Q: What does scalar-relativistic r2SCAN give for an isolated neutral Ge–Kr atom pair (lowest electronic state obtained, classical binary collision, repulsive part of the potential only, energy in the centre-of-mass frame) (remark: not checked against measurements)?
A: The transport cross-section σ_tr at E = 100 eV is 4.32 Å², the transport cross-section σ_tr at E = 300 eV is 2.58 Å², the transport cross-section σ_tr at E = 1000 eV is 1.41 Å² and the transport cross-section σ_tr at E = 3000 eV is 0.736 Å².

Task: estimate the scalar-relativistic ωB97M-V result for an isolated neutral Ti–Tc atom pair (lowest electronic state obtained, classical binary collision, repulsive part of the potential only, energy in the centre-of-mass frame) (remark: not checked against measurements).
Answer: transport cross-section σ_tr at E = 100 eV 3.56 Å², transport cross-section σ_tr at E = 300 eV 2.34 Å², transport cross-section σ_tr at E = 1000 eV 1.33 Å² and transport cross-section σ_tr at E = 3000 eV 0.675 Å²

Q: What does scalar-relativistic MP2 give for an isolated neutral Zn–La atom pair (lowest electronic state obtained, classical binary collision, repulsive part of the potential only, energy in the centre-of-mass frame) (remark: not checked against measurements; less sure, as one determinant describes the pair poorly)?
A: The transport cross-section σ_tr at E = 100 eV is 4.61 Å², the transport cross-section σ_tr at E = 300 eV is 2.88 Å², the transport cross-section σ_tr at E = 1000 eV is 1.63 Å² and the transport cross-section σ_tr at E = 3000 eV is 0.864 Å².

Task: estimate the scalar-relativistic ωB97M-V result for an isolated neutral O–Zn atom pair (lowest electronic state obtained, classical binary collision, repulsive part of the potential only, energy in the centre-of-mass frame) (remark: not checked against measurements).
Answer: transport cross-section σ_tr at E = 100 eV 2.24 Å², transport cross-section σ_tr at E = 300 eV 1.27 Å², transport cross-section σ_tr at E = 1000 eV 0.618 Å² and transport cross-section σ_tr at E = 3000 eV 0.279 Å²

Q: What does scalar-relativistic Hartree-Fock give for an isolated neutral Cl–Hg atom pair (lowest electronic state obtained, classical binary collision, repulsive part of the potential only, energy in the centre-of-mass frame) (remark: not checked against measurements)?
A: The transport cross-section σ_tr at E = 100 eV is 4.43 Å², the transport cross-section σ_tr at E = 300 eV is 2.73 Å², the transport cross-section σ_tr at E = 1000 eV is 1.49 Å² and the transport cross-section σ_tr at E = 3000 eV is 0.760 Å².

Task: estimate the scalar-relativistic r2SCAN result for an isolated pair of neutral Sr and Mo atoms (lowest electronic state found, classical scattering by the repulsive part of the potential, by centre-of-mass energy) (remark: not checked against measurements).
Answer: transport cross-section σ_tr at E = 100 eV 4.80 Å², transport cross-section σ_tr at E = 300 eV 3.07 Å², transport cross-section σ_tr at E = 1000 eV 1.67 Å² and transport cross-section σ_tr at E = 3000 eV 0.866 Å²

Q: What does scalar-relativistic MP2 give for an isolated pair of neutral Pd and Sn atoms (lowest electronic state found, classical scattering by the repulsive part of the potential, by centre-of-mass energy) (remark: not checked against measurements)?
A: The transport cross-section σ_tr at E = 100 eV is 5.31 Å², the transport cross-section σ_tr at E = 300 eV is 3.47 Å² and the transport cross-section σ_tr at E = 1000 eV is 1.94 Å².

Q: What does scalar-relativistic Hartree-Fock give for an isolated neutral S–Sc atom pair (lowest electronic state obtained, classical binary collision, repulsive part of the potential only, energy in the centre-of-mass frame) (remark: not checked against measurements)?
A: The transport cross-section σ_tr at E = 100 eV is 3.40 Å², the transport cross-section σ_tr at E = 300 eV is 1.97 Å², the transport cross-section σ_tr at E = 1000 eV is 0.881 Å² and the transport cross-section σ_tr at E = 3000 eV is 0.385 Å².

Q: What does scalar-relativistic PBE0 give for an isolated neutral Ar–Lu atom pair (lowest electronic state obtained, classical binary collision, repulsive part of the potential only, energy in the centre-of-mass frame) (remark: not checked against measurements)?
A: The transport cross-section σ_tr at E = 100 eV is 4.32 Å², the transport cross-section σ_tr at E = 300 eV is 2.58 Å², the transport cross-section σ_tr at E = 1000 eV is 1.36 Å² and the transport cross-section σ_tr at E = 3000 eV is 0.706 Å².

Task: estimate the scalar-relativistic Hartree-Fock result for an isolated neutral Si–As atom pair (lowest electronic state obtained, classical binary collision, repulsive part of the potential only, energy in the centre-of-mass frame) (remark: not checked against measurements).
Answer: transport cross-section σ_tr at E = 100 eV 3.36 Å², transport cross-section σ_tr at E = 300 eV 1.91 Å², transport cross-section σ_tr at E = 1000 eV 0.969 Å² and transport cross-section σ_tr at E = 3000 eV 0.448 Å²

Q: What does scalar-relativistic LDA give for an isolated neutral V–Ag atom pair (lowest electronic state obtained, classical binary collision, repulsive part of the potential only, energy in the centre-of-mass frame) (remark: not checked against measurements)?
A: The transport cross-section σ_tr at E = 100 eV is 3.97 Å², the transport cross-section σ_tr at E = 300 eV is 2.48 Å², the transport cross-section σ_tr at E = 1000 eV is 1.38 Å² and the transport cross-section σ_tr at E = 3000 eV is 0.719 Å².

Q: What does scalar-relativistic Hartree-Fock give for an isolated pair of neutral He and Li atoms (lowest electronic state found, classical scattering by the repulsive part of the potential, by centre-of-mass energy) (remark: not checked against measurements)?
A: The transport cross-section σ_tr at E = 100 eV is 0.472 Å², the transport cross-section σ_tr at E = 300 eV is 0.139 Å² and the transport cross-section σ_tr at E = 1000 eV is 0.0292 Å².